| compound | case | method | remark | result |
|---|---|---|---|---|
| hydroxylated monoclinic HfO2(-111), with 2.3 terminal OH and 2.3 bridging OH per nm² | band of the O-H stretch of hydrogen-bonded OH bonded to two Hf (one mode per cell) at the reacting site before the step O-H* + O-Hf(OH)3* → (O)2Hf(OH)2* + H2O (earlier: HfCl4 binds at O-H and loses Cl as HCl, then H2O replaces the grafted group's Cl with OH, releasing HCl (three times)), 1.3 nm² cell | r²SCAN+rVV10 | - | mean length of the stretching bonds 1.000 Å; Cartesian force constant between the bond's two atoms (along the bond) 32.8 eV/Å²; hydrogen-bond length from H to O 1.71 Å |
| hydroxylated α-cristobalite SiO2(101) (single silanols, 4.9 OH/nm²) | band of the O-H stretch of weakly hydrogen-bonded OH bonded to Si (the lower in wavenumber of 2 such; one mode per cell) at the reacting site after the step Sn-O-H* + HfCl4 → Sn-O-HfCl3* + HCl (earlier: SnCl4 binds at O-H and loses Cl as HCl, then H2O replaces the grafted group's Cl with OH, releasing HCl (three times)), 1.6 nm² cell | GGA-PBEsol | the product may have lower forms | mean length of the stretching bonds 0.981 Å |
| bare Ru(0001) | band of the Mo-O stretch of O bonded to Mo and Ru (one mode per cell) at the reacting site after the step MoO2Cl* → MoO2* + Cl* (earlier: MoO2Cl2 dissociates at its bond to Cl), 1.0 nm² cell | rev-vdW-DF2 | the product may have lower forms | mean length of the stretching bonds 1.816 Å |
| Ge(100)-(2×1), with one OH and one H on each dimer, and every OH on the same side of the row | band of the Ge-O stretch of OH bonded to Ge (3 modes per cell) at the reacting site after the step O-H* + SiMe3(NMe2) → O-SiMe3* + HNMe2, 1.3 nm² cell | r²SCAN+rVV10 | the product may have lower forms | mean length of the stretching bonds 1.810 Å; Cartesian force constant between the bond's two atoms (along the bond) 18.8 eV/Å² |
| clean Si(100)-p(2×2) with buckled dimers | band of the C-C stretch of CH3 bonded to C (mixed with the N-C stretch of CH2 bonded to C and N; N-C stretch of CH3 bonded to N; the 2nd highest in wavenumber of 3 such; one mode per cell) at the reacting site after the step Hf(NEtMe)4 → Hf(NEtMe)3* + NEtMe*, 1.2 nm² cell | rev-vdW-DF2 | the product may have lower forms | mean length of the stretching bonds 1.528 Å |
| Si0.5Ge0.5(100) surface with OH on the dimer Si and H on the dimer Ge, in a zigzag pattern along each row | band of the Si-O stretch of O bonded to Mo and Si (mixed with the Mo-O stretch of O bonded to Mo and Si; bend of GeH bonded to three Si; one mode per cell) at the reacting site after the step O-H* + MoO2Cl2 → O-MoO2Cl* + HCl, 1.2 nm² cell | GGA-PBEsol | one random arrangement of the alloy; the product may have lower forms | mean length of the stretching bonds 1.706 Å |
| a-Al2O3 surface at a coverage of 7.2 OH/nm² | band of the O-H stretch of OH bonded to Al and Hf (one mode per cell) at the reacting site after the step O-H* + HfCl4 → O-HfCl3* + HCl, 1.1 nm² cell | r²SCAN+rVV10 | one small patch, and a learned potential made the glass; other bonds also changed, which the equation doesn't show; the product may have lower forms | mean length of the stretching bonds 0.960 Å; Cartesian force constant between the bond's two atoms (along the bond) 50.1 eV/Å² |
| β-Si3N4(0001) with 6.0 NH2 and 6.0 NH per nm² | band of the antisymmetric Si-N stretch of NH bonded to two Si (one mode per cell) at the reacting site before the step Ru(dmbd)(CO)3 → Ru(dmbd)(CO)2* + CO (dmbd = 2,3-dimethylbutadiene), 1.5 nm² cell | r²SCAN+rVV10 | - | mean length of the stretching bonds 1.709 Å; Cartesian force constant between the bond's two atoms (along the bond) 20.4 eV/Å² |
| pristine W(110) slab | band of the symmetric C-H stretch of CH3 bonded to C (one mode per cell) at the reacting site after the step EtSH → SEt* + H* (EtSH dissociates at a bond to H), 1.1 nm² cell | rev-vdW-DF2 | the product may have lower forms | mean length of the stretching bonds 1.102 Å |
| a-InGaZnO4 surface at a coverage of 6.9 OH/nm² | band of the O-H stretch of weakly hydrogen-bonded OH bonded to Ga (one mode per cell) at the reacting site before the step O-H* + HfCl4 → O-HfCl3* + HCl, 1.2 nm² cell | r²SCAN+rVV10 | one small patch, and a learned potential made the glass | mean length of the stretching bonds 0.969 Å; Cartesian force constant between the bond's two atoms (along the bond) 47.1 eV/Å²; hydrogen-bond length from H to O 2.21 Å |
| bare MgO(100) | band of the C-H stretch of CH3 bonded to N (the 3rd highest in wavenumber of 3 such; 2 modes per cell) at the reacting site after the step SiMe3(NMe2) → SiMe3* + NMe2*, 1.4 nm² cell | r²SCAN+rVV10 | the product may have lower forms | mean length of the stretching bonds 1.126 Å; Cartesian force constant between the bond's two atoms (along the bond) 20.9 eV/Å² |
| AlN(10-10) with all Al on-top sites singly occupied by NH2 and all N on-top sites by H | band of the N-H stretch of weakly hydrogen-bonded NH bonded to Al and Hf (one mode per cell) at the reacting site after the step N-H* + Hf(NEtMe)4 → N-Hf(NEtMe)3* + HNEtMe, 0.9 nm² cell | GGA-PBEsol | the product may have lower forms | mean length of the stretching bonds 1.036 Å |
| pristine Mo(110) slab | band of the C-H stretch of CH3 bonded to C (the lower in wavenumber of 2 such; one mode per cell) at the reacting site before the step Et* → CH2=CH2* + H* (earlier: Et is adsorbed alone), 1.1 nm² cell | rev-vdW-DF2 | - | mean length of the stretching bonds 1.165 Å |
| pristine Ir(111) slab | band of the Ir-C stretch of CH2 bonded to C and Ir (mixed with the skeletal bend at CH2 bonded to two C; one mode per cell) at the reacting site after the step Ru(EtCp)2 → C14H17Ru* + H* (Ru(EtCp)2 dissociates at a C-H bond of an ethyl's CH3), 1.0 nm² cell | GGA-PBEsol | the product may have lower forms | mean length of the stretching bonds 2.120 Å |
| La2O3(0001) (hexagonal, hydroxylated, 10.0 OH/nm²) | band of the O-H stretch of weakly hydrogen-bonded OH bonded to Hf and two La (one mode per cell) at the reacting site after the step O-H* + HfCl4 → O-HfCl3* + HCl, 1.2 nm² cell | GGA-PBEsol | one of several forms of this termination; the product may have lower forms | mean length of the stretching bonds 0.982 Å |
| bare Rh(111) | band of the antisymmetric C-H stretch of CH2 bonded to C and Zn (mixed with the antisymmetric C-H stretch of CH3 bonded to C; one mode per cell) at the reacting site after the step ZnEt2 → ZnEt* + Et*, 1.0 nm² cell | r²SCAN+rVV10 | the product may have lower forms | mean length of the stretching bonds 1.095 Å; Cartesian force constant between the bond's two atoms (along the bond) 29.6 eV/Å²; share of the named motion in the band 73 % |